Hf2VZn (P4/mmm) was studied in PBEsol, where its near-Fermi-level density of states (DOS, window half-width ≈ 0.2 eV) equals 1.364 states/eV per atom and its mean magnitude of the group velocity on the Fermi surface equals 2.635 10⁵ m/s.

Within r2SCAN, a neutral Va_Sn center in strontium tin antimonide (Sr₂SnSb₂) (P4/mbm) (periodic cell with 30 atoms) is found to have an average outward breathing displacement of the defect's nearest neighbours of -0.038 Å and a largest displacement of a host atom of 0.222 Å.

A Cd_Ga center (site 3 of 4) in Ga₇AsSb₆ (Imm2) (on 1 of 14 sublattice sites) was studied in N12, where its calculated HOMO-LUMO energy gap ΔEHL equals 0.000 eV.

Within r²SCAN+D3(BJ), the (010) surface plane of zirconium ruthenium palladium silicide (Zr₂Ru₃PdSi₃) (Amm2) (5.4 Å thick film) is found to have a work function Φ of 3.83 eV.

Ag₂Zn₂TeO₆ (C2/m) was studied in LDA, where its harmonic mean of the directional hole effective masses equals 1.632 mₑ.

Within MS0, VCoAs (Pnma) is found to have a near-Fermi-level density of states (DOS, window half-width ≈ 0.4 eV) of 0.419 states/eV per atom, a spin polarization near the Fermi level of 7.05 % and a highest spin magnetic moment among all atomic sites of 1.314 μ_B.

HgZn4S4Se (Imm2) was studied in Stillinger-Weber (force field), where its bulk elastic modulus equals 79 GPa.

Within TM, the (100) surface plane of Cs₂SnCl₂At₂ (I4/mmm) (11.1 Å thick film) is found to have a VBM depth below vacuum of 4.87 eV.

Sc₃BiSeS₅ (P2₁/m) was studied in PBEsol, where its electron band mass equals 1.13 mₑ.

Within PBEsol, vanadium niobium oxide (VNbO₄) (Pmma) is found to have a longitudinal wave velocity of the polycrystalline aggregate of 6.799 km/s, a vt (polycrystal) of 2.872 km/s and a Debye temperature (elastic) of 371.9 K.

Within r²SCAN+D3(BJ), magnesium cadmium zinc telluride (Mg₂Cd₂ZnTe₅) (I4̄m2) is found to have a calculated largest energy gap near the Fermi level of 1.876 eV and a calculated HOMO-LUMO energy gap ΔEHL of 1.876 eV.

The (110) surface of Ti3Ge (Cmcm) (10.0 Å film) was studied in r²SCAN+SOC, where its near-Fermi-level density of states (DOS, window half-width ≈ 0.2 eV) equals 0.946 states/eV per atom.

Within r2SCAN, the (112̄0) surface plane of vanadium thallium fluoride (VTlF₂) (R3̄m) (8.2 Å thick film) is found to have a mean nearest-neighbour distance of 2.328 Å, a height difference between the highest and lowest nuclei in the film of 6.464 Å and a shortest nearest-neighbor distance of 1.994 Å.

A neutral Va_Se center in a sheet of zirconium titanium selenide (Zr₂TiSe₆) (supercell size: 36 atoms, reference: pure elements) was studied in r2SCAN, where its formation enthalpy equals 2.43 eV.

Within r2SCAN, the (001) surface of Au6Cu5 (Immm) (5.9 Å film) is found to have a near-Fermi-level density of states (DOS, window half-width ≈ 0.2 eV) of 0.265 states/eV per atom.

A (0001) film of TaNb2Co9 (about 12 Å thick (on the ordered crystal's own axes)) was studied in r2SCAN, where its near-Fermi-level density of states (DOS, window half-width ≈ 0.2 eV) equals 0.485 states/eV per atom, its spin polarization near the Fermi level equals -47.30 % and its highest spin magnetic moment among all atomic sites equals 1.334 μ_B.

A Pb_As center (4-fold site) in calcium titanium rhodium arsenide (Ca₂TiRh₄As₃) (P4̄m2) (on 1 of 9 sublattice sites) was studied in OFR2 (remark: doubtful: it includes the strain energy of another functional's geometry), where its energy of substitution equals 1.71 eV.

Within r2SCAN, the (100) surface of CdZn4SeTe4 (Imm2) (4.3 Å film) is found to have an electron affinity of 2.98 eV.

Within PBEsol, a P_O center (site 1 of 3) in a sheet of SnI₂O₆F₂ (on 1 of 18 sublattice sites) (remark: doubtful) is found to have a VBM depth below vacuum of 6.12 eV.

A (001) thin film of lanthanum nickel germanide (La₃Ni₃Ge₂) (ca. 8 Å thick, in the ordered crystal's own setting) was studied in r2SCAN, where its near-Fermi-level density of states (DOS, window half-width ≈ 0.2 eV) equals 0.884 states/eV per atom.

The (110) surface plane of MgScNiCu intermetallic (F4̄3m) (4.4 Å thick film) was studied in r²SCAN+rVV10, where its work function Φ equals 3.46 eV.

Within r²SCAN+rVV10, Pt substituting for Hg in β-HgS (F-43m) (1 in 16) is found to have an energy of substitution of 1.52 eV.

A neutral Va_Se center (site 4 of 5) in lead selenide (Pb₂Se₅) (P1) (35-atom simulation cell, Pb-rich chemical potentials) was studied in PBEsol, where its formation enthalpy equals 0.07 eV.

Within HSE06, a neutral Al vacancy (site 3 of 5) in GaAl7N8 (Amm2) (48-atom cell) (remark: doubtful: the moment doesn't fit the electron count, so bands are partly filled on this k-mesh) is found to have a calculated largest energy gap near the Fermi level of 3.167 eV, a calculated HOMO-LUMO energy gap ΔEHL of 0.000 eV, a net spin magnetization integrated over the cell of 0.750 μ_B and a highest spin magnetic moment among all atomic sites of 0.491 μ_B.